Calculated properties

When the neutral Si self-interstitial in pyrite-type As₂Si (Pa-3, No. 205) (24-atom supercell, As-rich conditions) is calculated with DFT (PBE), the formation enthalpy is 1.9 eV.

When the neutral Si vacancy (site 3 of 6) in GeSi₁₁ (P-4m2, No. 115) (48-atom supercell, Si-rich conditions) is calculated with SevenNet-l3i5 (machine-learned potential), the formation enthalpy is 2.4 eV.

When the neutral N vacancy (site 1 of 4) in Al₂Ga₃InN₆ (R3, No. 146) (supercell size: 24 atoms, reference: pure elements) is calculated with DFT (PBEsol), the formation enthalpy is 4.2 eV.

We ran DFT (PBE) on neutral O in an interstitial position in trigonal GeSb₄Te₇ (supercell size: 36 atoms, reference: pure elements) (remark: doubtful: it includes the strain energy of another functional's geometry) and found that its formation enthalpy is -0.1 eV.

We ran DFT (r2SCAN) on a neutral Ru-on-Rh antisite in Ru3Rh (P-6m2) (36-atom cell, Ru-rich) and found that its formation enthalpy is -0.1 eV.

We ran SevenNet-l3i5 (machine-learned potential) on the neutral O vacancy (next to 3 Mg and 3 Zn) in Mg₃O₄Zn (R-3m, No. 166) (supercell size: 32 atoms, reference: pure elements) and found that its formation enthalpy is 5.2 eV.

We ran DFT (PBE) on a neutral Li interstitial in In3GaP4 (R3m) (32-atom cell, from the pure elements) (remark: doubtful: it includes the strain energy of another functional's geometry) and found that its formation enthalpy is 0.2 eV.

When a neutral Si vacancy (site 7 of 7) in SnSi11 (R3) (24-atom cell, Si-rich) is calculated with DFT (LDA), the formation enthalpy is 3.6 eV.

We ran DFT (LDA) on the neutral C vacancy (next to 3 Hf and 1 Si) in C₂HfSi (R3m, No. 160) (supercell size: 28 atoms, reference: pure elements) (remark: doubtful: it includes the strain energy of another functional's geometry) and found that its formation enthalpy is 1.4 eV.

We ran DFT (PBEsol) on the neutral F vacancy in ReO3-type AlF₃ (32-atom supercell, F-rich conditions) and found that its formation enthalpy is 6.9 eV.

When the neutral Ti vacancy in β-Cl₃Ti (P6₃/mcm, No. 193) (24-atom supercell, Ti-rich conditions) is calculated with MACE-MPA-0 (machine-learned potential) (remark: doubtful: it includes the strain energy of another functional's geometry), the formation enthalpy is 2.6 eV.

We ran PET-MAD-S 1.6 (machine-learned potential) on a neutral Ga-on-In antisite (next to 4 As) in In2GaPAs2 (P3m1) (24-atom cell, from the pure elements) and found that its formation enthalpy is -0.2 eV.

When the neutral Ni vacancy in Ni₃Sb₄Zr₃ (I-43d, No. 220) (supercell size: 40 atoms, reference: pure elements) is calculated with MACE-MPA-0 (machine-learned potential), the formation enthalpy is 1.1 eV.

We ran SevenNet-l3i5+D3(BJ) (machine-learned potential) on the neutral Cl vacancy in α-Cl₂Mg (R-3m, No. 166) (36-atom supercell, Mg-rich conditions) and found that its formation enthalpy is 0.3 eV.

When the neutral Ge vacancy (site 5 of 7) in Ge₇Si (Cm, No. 8) (32-atom supercell, Ge-rich conditions) is calculated with DFT (LDA) (remark: doubtful: it includes the strain energy of another functional's geometry), the formation enthalpy is 2.6 eV.

We ran PET-MAD-S 1.6 (machine-learned potential) on a neutral Mo-on-W antisite defect (site 2 of 3) in MoTe₈W₃ (Pmm2, No. 25) (supercell size: 24 atoms, reference: pure elements) (remark: doubtful: it includes the strain energy of another functional's geometry) and found that its formation enthalpy is -0.7 eV.

We ran PET-OMat-S (machine-learned potential) on a neutral Li interstitial in Sc2InN3 (P-3m1) (48-atom cell, from the pure elements) and found that its formation enthalpy is 2.3 eV.

When the neutral Sc vacancy (site 3 of 4) in GaN₃Sc₂ (P3m1, No. 156) (supercell size: 36 atoms, reference: pure elements) is calculated with MACE-MPA-0 (machine-learned potential), the formation enthalpy is 7.5 eV.

When a neutral Al-on-In antisite in InGa2AlO6 (R3) (40-atom cell, from the pure elements) is calculated with DFT (PBE), the formation enthalpy is -3.4 eV.

When the neutral Pd vacancy in AuPd (R-3m, No. 166) (biaxial ε∥ = -0.5% in (0001) ({111} in cubic indices), 32 atoms/cell, Pd-rich chemical potentials) is calculated with PET-OMat-S (machine-learned potential), the formation enthalpy is 1.0 eV.

We ran DFT (PBE) on the neutral N vacancy (site 1 of 8) in AlInN₂ (P3m1, No. 156) (supercell size: 48 atoms, reference: pure elements) and found that its formation enthalpy is 4.4 eV.

We ran DFT (PBE) on the neutral Cd self-interstitial in As₄CdGe₂Mg (I-4, No. 82) (supercell size: 32 atoms, reference: pure elements) (remark: doubtful) and found that its formation enthalpy is 1.8 eV.

When the neutral Te vacancy (next to 1 Bi and 2 Sb) in a sheet of BiSbTe₃ (supercell size: 20 atoms, reference: pure elements) is calculated with MACE-MPA-0 (machine-learned potential), the formation enthalpy is 1.1 eV.

We ran PBEsol+D3 on the neutral Sn self-interstitial in Ge₃Sn (Pmn2₁, No. 31) (32-atom supercell, Sn-rich conditions) (remark: doubtful: it includes the strain energy of another functional's geometry) and found that its formation enthalpy is 1.9 eV.